compound	space group	case	theory	remark	log10 of the vacancy-to-host-atom ratio at which half of the carbon is trapped at 100 °C	log10 of the vacancy-to-host-atom ratio at which half of the carbon is trapped at 400 °C	log10 of the vacancy-to-host-atom ratio at which half of the carbon is trapped at 800 °C
TaB2	P6/mmm	one C atom captured by the B monovacancy	r2SCAN	not checked against measurements; the real crystal is probably full of vacancies, unlike this ideal one	-30.7	-17.1	-10.8
TaSi2	P6222	one C atom captured by the Si monovacancy	PBEsol on rescaled r²SCAN geometries	not checked against measurements	-32.4	-18.7	-12.3
TiRu	Pm-3m	one C atom captured by the Ru monovacancy	RPBE on rescaled r²SCAN geometries	not checked against measurements	-12.5	-7.2	-4.7